Task: estimate the r2SCAN meta-GGA result for orthorhombic Sc<sub>3</sub>CuSe (Cmcm, No. 63).
Answer: electric field gradient (EFG) V<sub>zz</sub> at copper nuclei -4.21 ×10²¹ V/m², η of the EFG at Cu 0.26, Cu NQCC (absolute value) 22.4 MHz, highest Cu NQR frequency 11.3 MHz, electric field gradient (EFG) V<sub>zz</sub> at selenium nuclei 1.94 ×10²¹ V/m² and η of the EFG at Se 0.20

Q: What does r2SCAN+U give for monoclinic Bi<sub>3</sub>WO<sub>7</sub> (C2, No. 5)?
A: The electric field gradient (EFG) V<sub>zz</sub> at tungsten nuclei is -11.9 ×10²¹ V/m² and the η of the EFG at W is 0.37.

Task: estimate the r2SCAN meta-GGA result for rhombohedral BaCu<sub>2</sub>Sn (R-3m, No. 166).
Answer: electric field gradient (EFG) V<sub>zz</sub> at barium nuclei -10.0 ×10²¹ V/m², η of the EFG at Ba 0.00, Ba NQCC (absolute value) 57.2 MHz, highest Ba NQR frequency 28.6 MHz, electric field gradient (EFG) V<sub>zz</sub> at copper nuclei 6.23 ×10²¹ V/m² and η of the EFG at Cu 0.00

Q: What does r2SCAN meta-GGA give for monoclinic K<sub>2</sub>CaP<sub>2</sub>O<sub>7</sub> (P2<sub>1</sub>/c, No. 14)?
A: The electric field gradient (EFG) V<sub>zz</sub> at calcium nuclei is 0.49 ×10²¹ V/m², the η of the EFG at Ca is 0.97, the Ca NQCC (absolute value) is 0.481 MHz and the highest Ca NQR frequency is 0.093 MHz.

Q: What does r2SCAN+rVV10 give for monoclinic Ba<sub>2</sub>ZnCl<sub>6</sub> (P2<sub>1</sub>/c, No. 14)?
A: The electric field gradient (EFG) V<sub>zz</sub> at barium nuclei is 3.78 ×10²¹ V/m², the η of the EFG at Ba is 0.71, the Ba NQCC (absolute value) is 21.6 MHz, the highest Ba NQR frequency is 11.7 MHz, the electric field gradient (EFG) V<sub>zz</sub> at zinc nuclei is 3.09 ×10²¹ V/m² and the η of the EFG at Zn is 0.97.

Task: estimate the r2SCAN meta-GGA result for BaPd2Al (Pmmn).
Answer: electric field gradient (EFG) V<sub>zz</sub> at barium nuclei -14.0 ×10²¹ V/m², η of the EFG at Ba 0.37, Ba NQCC (absolute value) 79.9 MHz, highest Ba NQR frequency 40.8 MHz, electric field gradient (EFG) V<sub>zz</sub> at palladium nuclei 10.1 ×10²¹ V/m² and η of the EFG at Pd 0.43

Q: What does r2SCAN meta-GGA give for ScCuGe (P-62m)?
A: The electric field gradient (EFG) V<sub>zz</sub> at scandium nuclei is 1.73 ×10²¹ V/m², the η of the EFG at Sc is 0.78, the Sc NQCC (absolute value) is 9.19 MHz, the highest Sc NQR frequency is 1.84 MHz, the electric field gradient (EFG) V<sub>zz</sub> at copper nuclei is -0.46 ×10²¹ V/m² and the η of the EFG at Cu is 0.24.

Task: estimate the r2SCAN meta-GGA result for orthorhombic SnP<sub>4</sub>O<sub>11</sub> (Cmce, No. 64).
Answer: electric field gradient (EFG) V<sub>zz</sub> at tin nuclei -11.0 ×10²¹ V/m² and η of the EFG at Sn 0.06

Task: estimate the r2SCAN meta-GGA result for CaCd5O6 (C2/m).
Answer: electric field gradient (EFG) V<sub>zz</sub> at calcium nuclei 0.16 ×10²¹ V/m², η of the EFG at Ca 0.41, Ca NQCC (absolute value) 0.158 MHz and highest Ca NQR frequency 0.033 MHz

Q: What does r2SCAN meta-GGA give for cubic Ba<sub>3</sub>Lu<sub>2</sub>Zn<sub>5</sub>O<sub>11</sub> (F-43m, No. 216)?
A: The electric field gradient (EFG) V<sub>zz</sub> at barium nuclei is -7.68 ×10²¹ V/m², the η of the EFG at Ba is 0.59, the Ba NQCC (absolute value) is 43.8 MHz, the highest Ba NQR frequency is 23.1 MHz, the electric field gradient (EFG) V<sub>zz</sub> at lutetium nuclei is -0.168 ×10²¹ V/m² and the η of the EFG at Lu is 0.00.

Task: estimate the r2SCAN meta-GGA result for CuAuGa2S4 (I-4).
Answer: electric field gradient (EFG) V<sub>zz</sub> at copper nuclei 1.88 ×10²¹ V/m², η of the EFG at Cu 0.00, Cu NQCC (absolute value) 10.0 MHz, highest Cu NQR frequency 5.01 MHz, electric field gradient (EFG) V<sub>zz</sub> at sulfur nuclei -6.20 ×10²¹ V/m² and η of the EFG at S 0.93

Task: estimate the r2SCAN meta-GGA result for orthorhombic SrIr<sub>3</sub>Si<sub>2</sub> (Imma, No. 74).
Answer: electric field gradient (EFG) V<sub>zz</sub> at strontium nuclei 6.91 ×10²¹ V/m², η of the EFG at Sr 0.09, Sr NQCC (absolute value) 50.9 MHz, highest Sr NQR frequency 8.48 MHz, electric field gradient (EFG) V<sub>zz</sub> at silicon nuclei -2.93 ×10²¹ V/m² and η of the EFG at Si 0.72

Q: What does r2SCAN meta-GGA give for BaMgAuAl2 (Imm2)?
A: The electric field gradient (EFG) V<sub>zz</sub> at barium nuclei is 7.25 ×10²¹ V/m², the η of the EFG at Ba is 0.47, the Ba NQCC (absolute value) is 41.4 MHz, the highest Ba NQR frequency is 21.4 MHz, the electric field gradient (EFG) V<sub>zz</sub> at magnesium nuclei is 0.16 ×10²¹ V/m² and the η of the EFG at Mg is 0.97.

Task: estimate the r2SCAN+rVV10 result for triclinic KLiI<sub>2</sub>Br<sub>6</sub> (P1, No. 1).
Answer: electric field gradient (EFG) V<sub>zz</sub> at potassium nuclei 0.99 ×10²¹ V/m², η of the EFG at K 0.72, K NQCC (absolute value) 1.44 MHz, highest K NQR frequency 0.780 MHz, electric field gradient (EFG) V<sub>zz</sub> at lithium nuclei -0.09 ×10²¹ V/m² and η of the EFG at Li 0.41

Q: What does r2SCAN meta-GGA give for tetragonal ScCu<sub>6</sub>Si<sub>2</sub> (P4/mmm, No. 123)?
A: The electric field gradient (EFG) V<sub>zz</sub> at scandium nuclei is 0.45 ×10²¹ V/m², the η of the EFG at Sc is 0.00, the Sc NQCC (absolute value) is 2.42 MHz, the highest Sc NQR frequency is 0.518 MHz, the electric field gradient (EFG) V<sub>zz</sub> at silicon nuclei is 1.35 ×10²¹ V/m² and the η of the EFG at Si is 0.00.

Q: What does r2SCAN+rVV10 give for triclinic RbSb<sub>2</sub>Te<sub>4</sub> (P-1, No. 2)?
A: The electric field gradient (EFG) V<sub>zz</sub> at rubidium nuclei is -1.97 ×10²¹ V/m², the η of the EFG at Rb is 0.53, the Rb NQCC (absolute value) is 6.37 MHz and the highest Rb NQR frequency is 3.33 MHz.